Calculated properties

[r2SCAN] trigonal Ca₃Au₄Zn₂In₂ (P-3m1, trigonal), neutral In_Au (8-fold site), 33-atom supercell: mean radial displacement of the defect's first coordination shell (positive outward) = 0.107 Å, largest host-atom relaxation distance = 0.206 Å
[r²SCAN+D4+SOC] orthorhombic Cu₂ZnSiS₄ (Pmn2₁, orthorhombic), Cd_Si, 1-in-4 replacement: substitutional energy = 1.8 eV
[HSE06] BaSrPBr (R3m), (11-20) surface, 4.5 Å film: electron affinity (EA) = 1.7 eV
[HSE06] cubic BaSrPdAg (F-43m, cubic): average DOS within approximately ±0.2 eV of the Fermi level = 0.502 states/eV per atom, average Fermi velocity = 5.978 10⁵ m/s
[HSE06+D3] Hf2ZrS4Se2 (C2), sheet, 3 layers: average nearest-neighbor distance = 2.560 Å, thickness d from the bottommost to the topmost atom = 15.48 Å, mean interlayer spacing ⟨d⟩ = 6.133 Å
[OFR2] NaBi2NbO6 (P21/c) (remark: doubtful): harmonic mean of the directional hole effective masses = 0.814 m_0
[r2SCAN] triclinic BaCu₂Sb₂Se₆ (P-1, triclinic), Br_Se (next to 1 Cu and 2 Sb), 1-in-18 replacement: computed largest eigenvalue gap in the neighborhood of the Fermi level = 0.532 eV, computed ε(lowest unoccupied) − ε(highest occupied) = 0.000 eV
[MS1] CrGeO4 (I41md), neutral Ge vacancy, 36-atom cell, from the pure elements (remark: doubtful: it includes the strain energy of another functional's geometry): energy of formation = 8.6 eV
[PBEsol] orthorhombic HfMoZr₆O₁₆ (I222, orthorhombic): average volume per atom = 14 Å³/atom
[HSE06] monoclinic Rb₂OsF₂Cl₄ (C2/m, monoclinic), neutral Rbᵢ, 36-atom supercell, elemental reference states (remark: doubtful: it includes the strain energy of another functional's geometry): energy of formation = -0.3 eV
[PBEsol] hexagonal ZrNiGe (P6₃mc, hexagonal), (10-10) slab, film 3.5 angstroms in thickness: average DOS within approximately ±0.2 eV of the Fermi level = 1.577 states/eV per atom
[r2SCAN] tetragonal Y₈AuGe₅ (I-4, tetragonal): cell length a = 8.825 Å, lattice parameter c = 8.909 Å
[HSE06] hexagonal Ru₂B₃ (P6₃/mmc, hexagonal), Na_Ru, 1-in-16 replacement: substitutional energy = 5.7 eV
[evGW0@r²SCAN] monoclinic Al₂O₃ (P2₁/c, monoclinic), P_O (site 1 of 3), 4.17% P-doped (remark: doubtful): computed largest eigenvalue gap in the neighborhood of the Fermi level = 2.153 eV [expt.: undoped Al2O3 (α (sapphire), R-3c): band gap 8.8 eV]
[PBEsol] tetragonal ScRu₂P₂ (I4/mmm, tetragonal), (100) slab, film 4.0 angstroms in thickness: computed VBM–CBM gap = 0.0 eV
[HSE06] monoclinic Ge₃BiGaTe₆ (Cm, monoclinic), neutral V_Te (site 2 of 6), 33-atom supercell: average DOS within approximately ±0.4 eV of the Fermi level = 0.259 states/eV per atom